{"formula": "V_Ga near the SiO2/GaN(1-100) interface", "case": "6.3 Å from interface 1 on the GaN side, site with 4 N neighbors", "xc": "HSE06 hybrid DFT", "remark": "one site in one model; a metastable level; a broken-symmetry spin state; this method missed its lab check", "trap energy ET − EV for the +1/0 transition, with respect to the GaN valence band [eV]": 0.71, "thermodynamic transition level (+1/0), energy below the conduction band edge of GaN [eV]": 2.50, "Et − Ev (+1/0), a-SiO2 [eV]": 1.61, "(+1/0) charge transition level below the CBM of amorphous SiO2 [eV]": 5.87}
{"formula": "an N dangling bond (backed by three Ga) with Se in place of the N near the interface of Si3N4 on the polar faces of GaN", "case": "1.1 Å into the GaN from interface 2, the N face, (000-1), of GaN against Si3N4", "xc": "HSE06 hybrid DFT", "remark": "one site in one model; the defect moves or rebonds away from this site; its depth differs with its charge; this method missed its lab check", "trap energy ET − EV for the +2/0 transition, with respect to the GaN valence band [eV]": 1.40}